Calculated properties

## MgZnSi4O10 [#38]
SevenNet-0 (machine-learned potential) results
formation energy per atom: -2.4 eV per atom

## ordered W0.25Mo0.75 [#2]
EAM (force field) results
cell volume per atom: 16 Å^3/atom

## MoRu3 [P-6m2]
rev-vdW-DF2 results
density of states N(E) averaged over approximately EF ± 0.2 eV: 0.964 states/eV per atom
⟨vF⟩: 4.762 10⁵ m/s

## B2 nickel monosilicide [#221]
MACE-MPA-0 (machine-learned potential) results
G_Hill: 16.25 GPa
VRH-averaged elastic modulus E: 47.23 GPa
elastic stiffness coefficient c11: 172.8 GPa
elastic stiffness coefficient c12: 166.1 GPa
elastic stiffness coefficient c44: 39.50 GPa
Poisson's ratio νH in the Hill approximation: 0.453
lab value: NiSi (Pnma): Young's modulus = 132 GPa (average for polycrystalline thin film)

## GaVC2 [P63mc]
revPBE results
frequency of the lowest Γ-point optical mode (negative values denote imaginary frequencies): 81.70 cm⁻¹

## Si [Ia-3], -1% biaxial strain in the (001) plane
DFT-r2SCAN results
calculated bandgap energy: 0.0 eV
lab value: unstrained Si (BC8, Ia-3): band gap = 0.03 eV (direct)

## ordered Ga0.5Al0.5As [#156]
HSE06@PBE results
calculated minimum direct band gap: 1.572 eV

## ordered GeS0.5Se0.5, 2D slab, -1.2% biaxial strain in its plane
DFT (LDA) results
remark: doubtful
CBM effective mass: 0.25 m_0